| crystal | symmetry | system | method | remark | lattice relaxation energy in charge state +1, starting from the relaxed structure of charge state 0 [eV] | mean number of phonons emitted (Huang–Rhys factor) on relaxing in charge state +1 from the charge 0 geometry | ħω_eff, charge state q = +1, along the +1/0 configuration coordinate [meV] | lattice relaxation energy in charge state 0, starting from the relaxed structure of charge state +1 [eV] | mean number of phonons emitted (Huang–Rhys factor) on relaxing in charge state 0 from the charge +1 geometry | ħω_eff, charge state q = 0, along the +1/0 configuration coordinate [meV] |
|---|---|---|---|---|---|---|---|---|---|---|
| monoclinic HfO2 | P21/c | Ru on Hf's site, net spin 3 μB at charge +1 and 2 μB at charge 0 | HISS | such values missed their lab check | 0.86 | 17 | 42 | 0.91 | 18 | 43 |